First-principles data

Within DD-r2SCANH with spin-orbit coupling, rhombohedral Cs3Au3Bi2 [R-3m] is found to have a theoretical band gap of 1.55 eV.

Within DFT-r2SCAN, rhombohedral Rb2Sn2O3 [R-3m] is found to have an enthalpy of formation of -1.57 eV/atom.

monoclinic LiCuVF7 [C2] was studied in r2SCAN+U, where its total magnetic moment per atom equals 0.00 μB per atom.

AlAs was studied in DFT-HSE06, where its theoretical band gap equals 2.09 eV. In the lab, AlAs (F-43m) shows a band gap of 2.16 eV (298 K).

Within DFT-r2SCAN, tetragonal Lu2O3 [P-4m2] is found to have a theoretical density of 9.03 g/cm^3 and a cohesion energy of 6.98 eV/atom. In the lab, Lu2O3 (Ia-3) shows a density of 9.41 g/cm³.

Within RPBE, triclinic Sr2Hf2Ta2O11 [P-1] (compare: mixture) is found to have a volume calculated with the RPBE functional of 13.42 Å³ per atom and an E_form (GGA-RPBE) of -2.989 eV/atom.

Within DFT-HSE06, trigonal Li7SbS2 [P3m1] is found to have a theoretical smallest direct gap of 1.46 eV.

Within DFT-HSE06, orthorhombic CaFe3O5 [Cmcm] is found to have an electronic band gap at the HSE06 level of 0.50 eV.